Calculated properties

At the PBE level, HfMo2N3 (C2/m) (C2/m order with 50% unlike pairs) (remark: doubtful: it includes the strain energy of another functional's geometry) shows a total energy with respect to the C2/m configuration with 33% unlike-atom pairs of -38.41 meV per atom.